Simulation summary

With GGA-PBEsol, we obtain for ordered Si$_{0.5}$Ge$_{0.5}$ (space group Pmna) an average volume per atom of 21 A^3/atom.

With r²SCAN, we obtain for YNi2Zn (space group P63/mmc) a phonon-limited basal-plane resistivity at 300 K of 15.72 μΩ·cm, a c-axis resistivity due to electron-phonon scattering at 300 K of 25.30 μΩ·cm, a λ$_{ep}$ of 0.306 and an average distance an electron travels between collisions at 300 K of 6.970 nm.

With GGA-PBEsol, we obtain for Hf2N2Se (space group P63/mmc) (+0.75% biaxial strain in the (0001) plane) a computed VBM–CBM gap of 0.5 eV.

Calculations on vanadium niobium tungsten carbide (VNbWC$_{3}$) (space group I4mm) (+1.5% [100] uniaxial strain) with GGA-PBEsol (remark: without LO-TO splitting) yield a highest phonon wavenumber at q = 0 (without LO–TO splitting) of 750 1/cm.

With HSE, we obtain for MgSr2Sb2 (space group P-3m1) an enthalpy of formation of -0.8 eV per atom.

Calculations on In$_{3}$Al$_{4}$P$_{4}$As$_{3}$ (space group R3m) with r²SCAN+SOC (remark: doubtful: it includes the strain energy of another functional's geometry) yield an enthalpy of formation of -0.5 eV per atom.

Calculations on CoNiAgCu (space group Pmm2) with GGA-PBEsol (remark: without LO-TO splitting) yield a highest phonon wavenumber at q = 0 (without LO–TO splitting) of 270 1/cm.

Calculations on hafnium titanium indium boride (HfTi$_{2}$InB) (space group P4/mmm) with HSE yield an enthalpy of formation of -0.5 eV per atom.

Calculations on V2C (space group P-31m) with HSE yield an enthalpy of formation of -0.6 eV per atom. Measurements on V2C (phase not stated) find a formation enthalpy of -35.4 kcal/mol (298 K).

Calculations on LaScSe3 (space group Pnma) with r²SCAN (remark: without LO-TO splitting) yield a highest phonon wavenumber at q = 0 (without LO–TO splitting) of 267 1/cm.

Calculations on LiGaS$_{2}$ (lithium thiogallate) (space group P$\bar{4}$m2) with HSE yield a computed VBM–CBM gap of 3.4 eV. When LiGaS2 (Pna21) is measured, the band gap is 4.15 eV.

Calculations on barium thallium tantalum oxide (Ba$_{2}$TlTaO$_{6}$) (space group Fm$\bar{3}$m) with TASK yield a computed minimum vertical band gap of 3.507 eV.

With GGA-PBEsol, we obtain for AgIn3P2Se2 (space group P-4m2) (remark: doubtful) an average κ$_{L}$ at 300 K of 2.646 W/mK, a κ$_{L}$ perpendicular to c at 300 K of 3.237 W/mK and an average lattice thermal conductivity of the isotopically pure crystal at 300 K of 2.656 W/mK.

Calculations on strontium nickel silver silicide (SrNiAgSi$_{2}$) (space group F222) with LDA (VWN) yield a computed VBM–CBM gap of 0.0 eV.

Calculations on TiNb$_{2}$Al$_{9}$ intermetallic (space group P$\bar{3}$m1) with HSE (remark: doubtful: it includes the strain energy of another functional's geometry) yield an energy relative to the composition-weighted average of TiAl$_{3}$ and NbAl$_{3}$ in their Pm$\bar{3}$m forms of -5.237 meV per atom.

Calculations on Hf$_{4}$AuC$_{2}$As (space group P$\bar{6}$m2) with HSE yield a computed VBM–CBM gap of 0.0 eV.

Calculations on AlB2-type BaGa$_{2}$ (space group P6/mmm) with LDA yield an average volume per atom of 27 A^3/atom.

Calculations on GeC (space group P42/mnm) with GGA-PBEsol yield a static k value of 11.

With HSE, we obtain for V6C3N (space group R3) (on the lattice of Ta6C3N) a DOS near E$_{F}$ (about ±0.2 eV) of 0.606 states/eV per atom.

Calculations on HRhS$_{2}$ (space group Pmn2$_{1}$) with r²SCAN (remark: doubtful: it includes the strain energy of another functional's geometry) yield an enthalpy of formation of -0.5 eV per atom.

Calculations on Sr$_{3}$SSe$_{2}$ (space group P$\bar{3}$m1) (2 GPa) with r²SCAN (remark: without LO-TO splitting) yield a highest phonon wavenumber at q = 0 (without LO–TO splitting) of 246 1/cm.

Calculations on Rh3Ga (space group Pm-3m) with HSE yield a C$_{44}$ of 111.3 GPa and a ν$_{VRH}$ of 0.371.

With LDA, we obtain for InSbSSe$_{2}$ (space group P3m1) an enthalpy of formation of -0.4 eV per atom.

With LDA, we obtain for cadmium indium nitride (Cd$_{2}$InN) (space group P6$_{3}$/mmc) (remark: doubtful: it includes the strain energy of another functional's geometry) an enthalpy of formation of 0.4 eV per atom.